DFT results

Task: estimate the transition-state theory on optB88-vdW//r²SCAN+rVV10 result for the reaction O-H* + Ru(tmm)(CO)3 → O-Ru(CO)3(tmm·H)* (Ru(tmm)(CO)3 = tricarbonyl(trimethylenemethane)ruthenium) at a full inhibitor layer of butylphosphonic acid (bound by BuPO3H2 + OH* → PC4H10O3* + H2O; 3.3 per nm²) on amorphous HfO2 with 6.7×10¹⁴ OH/cm² (supercell area 1.19 nm², p_gas = 10 Pa) (remark: not checked against measurements; a higher saddle may lie on the way; from a constrained structure, not a true saddle; one patch of a glass that a learned potential made; the product can fall back, so it assumes a further step that takes 1 s; with estimated vibrations).
Answer: log10 of the net rate per site in s⁻¹, ignoring competing reactions (150 °C) -24.4, log10 of the net rate per site in s⁻¹, ignoring competing reactions (250 °C) -20.2 and log10 of the net rate per site in s⁻¹, ignoring competing reactions (350 °C) -18.5

Task: estimate the HSE06 on r²SCAN geometries result for an O atom (neighbours Zn at 1.96 Å (which has 4 O), In at 2.17 Å (4 O), In at 2.18 Å (6 O), In at 2.22 Å (5 O); 2.86 Å from the defect) at an O vacancy holding one H (charge +1; as H on metal; the missing O was bonded to 2 In and 2 Zn; nearest metals Zn at 1.9 Å, In at 2.1 Å, In at 2.5 Å, Zn at 3.0 Å and Ga at 3.4 Å) in a-In–Ga–Zn–O with cation ratio In:Ga:Zn = 1:1:2 (remark: such values missed their lab check; a learned potential made the glass).
Answer: quadrupole coupling C_Q of ¹⁷O 1.82 MHz and field-gradient asymmetry η 0.78

Task: estimate the scalar-relativistic LDA result for an isolated pair of neutral Tc and Bi atoms (lowest electronic state found, relative to the separate atoms) (remark: not checked against measurements).
Answer: interaction energy (0.9 Å apart) 473.9 eV, interaction energy (1 Å apart) 301.7 eV and interaction energy (1.1 Å apart) 196.6 eV

Task: estimate the r²SCAN+rVV10 result for the reaction InCp → C5H4In* + H* (by C-H scission, with the H going to the surface's N; InCp = (cyclopentadienyl)indium) on bare TiN(100) (1.16 nm² cell) (remark: its electronic state is in doubt).
Answer: Bader charge of the reacting Ti atom at the transition state 1.89 e, Bader charge of the reacting N atom at the transition state -1.74 e, Bader charge of the reacting C atom at the transition state -0.52 e and Bader charge of the reacting H atom at the transition state 0.36 e

Task: estimate the r²SCAN+rVV10 result for a surface Si atom (bonded to Si and Ge, and to 2 O of the adsorbate; 2.5 Å below the adsorbate-free surface's top heavy atom) beside reacted O3 (split into 3 × O (on Si)) on Si0.5Ge0.5(100) surface with OH bound to the Si atom and H to the Ge atom of each dimer, on alternating sides of the row (adsorbed at an areal density of 0.82/nm²) (remark: one random arrangement of the alloy; other products may be lower).
Answer: bond length Si-Si 2.32 Å, bond length Si-Ge 2.33 Å, shortest bond length Si-O (to the adsorbate) 1.61 Å and longest bond length Si-O (to the adsorbate) 1.64 Å

Q: What does DFT-PBEsol give for the tetragonal P42/nmc phase of ZrO2 with Gd (6.25% of cation sites) and Ti (3.12% of cation sites), charge-balanced by vacancies on 1.56% of the O sublattice (fully relaxed, single Zr29Gd2TiO63 SQS) (remark: not checked against measurements)?
A: The shortest edge of the pseudocubic cell is 5.093 Å, the middle edge of the pseudocubic cell is 5.093 Å and the longest edge of the pseudocubic cell is 5.155 Å.

Q: What does HSE06 ΔSCF on r²SCAN geometries give for an In atom (neighbours O at 2.07, 2.08, 2.09, 2.14 and 2.26 Å; nearest metal Zn at 2.95 Å) in a-InGaZnO4 model prepared by cooling at 270 K/ps (undefected host, quenched structure no. 2) (remark: not checked against measurements; a learned potential made the glass)?
A: The core-level In 3d binding-energy shift (relative to its element's mean in the defect-free film) is -0.06 eV.

Task: estimate the B2GP-PLYP-D3(BJ)//ωB97X-D3(BJ) result for gaseous WOF⁻ (triplet, anion of: fluorooxotungsten) (remark: the singlet is spin-contaminated, so the true gap is probably about twice this; a ground state's spin is unsure).
Answer: electronic energy of the singlet relative to the triplet 0.27 eV

Task: estimate the DFT-PBEsol result for Al at the coincidence interface of Mo(110) with Ru(0001) (one solute atom per 1.05 nm², matched at 15:16 surface cells, rotated by 24.7°, Ru strained by 3% and 0.9%) (remark: the same calculation in r2SCAN missed its lab check; an idealized interface, with no sites tried inside the Ru).
Answer: Rice-Wang change in the work of separation per solute atom (negative if embrittling) (solute on the Ru fracture surface) 0.08 eV

Q: What does harmonic transition-state theory on r²SCAN+rVV10//rev-vdW-DF2 give for the surface reaction CH3CH2OH_ads → CH3CHOH_ads + H_ads on Mo(110) with 10.7 × 10¹⁴ cm⁻² of preadsorbed F (slab cell with a surface area of 1.12 nm²) (remark: the same calculation in rev-vdW-DF2 missed its lab check on clean surfaces' barriers; the layer rearranges into a higher form than its reference, and a lower one may exist; the layer has a lower arrangement that the search missed; the barrier may be too high, as the path starts above the reactants' lowest state)?
A: The log10 of the backward rate constant in s⁻¹ (300 °C, per site at unit coverages) is 3.9.

Task: estimate the ωB97M-V//PBE0-D3(BJ) result for the gas-phase reaction [GaMe2Et]2 → 2 GaMe2Et.
Answer: dissociation enthalpy at 298 K 25.7 kJ/mol, Gibbs energy of reaction at 298 K and 1 bar -38 kJ/mol, Gibbs energy of reaction at 500 K and 1 bar -80 kJ/mol and Gibbs energy of reaction at 700 K and 1 bar -120 kJ/mol

Q: What does DFT-r2SCAN give for interstitial H in amorphous In-Ga-Zn oxide (In:Ga:Zn = 1:1:4) (156-atom sample no. 2) (remark: a learned potential made the glass; the activation energy is too high, to judge by measurements)?
A: The long-range migration barrier from the deepest site (charge +1) is 1.28 eV.

Task: estimate the RPBE//r²SCAN+rVV10 result for the reaction Ga-O-H* + HfCl4 → Ga-O-HfCl3* + HCl (next cycle's ligand exchange; following O-H* + GaMe3 → O-GaMe2* + CH4 and then O-GaMe2* + H2O → O-GaMe(OH)* + CH4 and then O-GaMe(OH)* + H2O → O-Ga(OH)2* + CH4; the grafted Ga is bonded to one O and one OH of the surface) on silanol-terminated SiO2(101) in the α-cristobalite structure, α_OH = 4.9 OH/nm² (single silanols only) (in-plane supercell area 1.63 nm²) (remark: r2SCAN+rVV10 missed its lab check on barriers).
Answer: activation barrier (from the adsorbed state) 0.89 eV, transition-state energy (relative to the separated reactants) 0.55 eV, reverse barrier (from the adsorbed products) 0.03 eV and overall barrier (largest rise from any state to a later one, desorption included) 0.89 eV

Task: estimate the r²SCAN+rVV10 result for HBr adsorbed on bare GaAs(110) (coverage 0.74 per nm², reacted: split into Br (on Ga) and H (on As), 1 Br-H bond opened) (remark: this method missed its lab check; other products may be lower).
Answer: reactive adsorption energy from the gas (negative if exothermic) -1.25 eV

Q: What does scalar-relativistic LDA give for an isolated Te⁰–W⁰ atom pair (lowest-lying state found, central collision (b = 0), energy in the centre-of-mass frame) (remark: not checked against measurements; lacks spin-orbit coupling, which matters here)?
A: The distance of closest approach (at 1 eV) is 1.899 Å, the distance of closest approach (at 3 eV) is 1.845 Å, the distance of closest approach (at 10 eV) is 1.715 Å, the distance of closest approach (at 30 eV) is 1.527 Å and the distance of closest approach (at 100 eV) is 1.250 Å.

Q: What does r²SCAN+rVV10 give for Co_S defect in a free-standing 2H-MoS2 monolayer (remark: such values missed their lab check)?
A: The transition level above valence band (+1/0) is 0.46 eV, the transition level below conduction band (+1/0) is 1.30 eV, the transition level relative to the vacuum level (+1/0) is -5.70 eV, the transition level above valence band (0/-1) is 1.72 eV, the transition level below conduction band (0/-1) is 0.05 eV and the transition level relative to the vacuum level (0/-1) is -4.44 eV.